DFT results

substitutional Al on an In site with added H near the amorphous HfO2/amorphous In2O3 interface, in the amorphous In2O3, 3.0 Å away from interface 1
functional: HSE06 hybrid DFT
remark: one site in one model; not checked against measurements
hydrogen binding energy with respect to interstitial H 4.9 Å into amorphous In2O3 (positive = bound), Fermi level at the valence-band maximum of amorphous In2O3: -0.21 eV
hydrogen binding energy with respect to interstitial H 4.9 Å into amorphous In2O3 (positive = bound), Fermi level in the middle of the amorphous In2O3 band gap: -0.21 eV
E_bind (> 0 if bound) relative to interstitial H 4.9 Å into amorphous In2O3, EF at CBM (a-In2O3): 0.02 eV